First-principles data

compound & symmetry & system & theory & remark & specific surface energy [J/m²] \\
\hline
dicalcium silicate (001) surface & C2/c & 11.9-Å-thick slab & DFT-PBEsol & - & 0.72 \\
Hf$_{2}$MoPd intermetallic & Fm$\bar{3}$m & (110) surface, 11.5-Å-thick slab & WC & doubtful: it includes the strain energy of another functional's geometry & 2.24 \\
Ru4Ni & Immm & (001) surface, 13.1 Å film & DFT (LDA) & doubtful: it includes the strain energy of another functional's geometry & 3.24 \\
copper indium sulfide (100) surface & Pnma & 6.4-Å-thick slab & PET-OMAD-S (machine-learned potential) & - & 0.37 \\
YRh2B2C & I4/mmm & (100) surface, 9.4 Å film & r2SCAN+SOC & doubtful: it includes the strain energy of another functional's geometry & 2.01 \\
Ba2Cd & I4/mmm & (110) surface, 11.9 Å film & DFT-r2SCAN & - & 0.39 \\
Ag5BiTe6 & C2/m & (010) surface, 18.6 Å film & MACE-MPA-0 (machine-learned potential) & - & 0.32 \\
PrTeCl (100) surface & P4/nmm & 6.6-Å-thick slab & DFT-PBEsol & - & 0.46 \\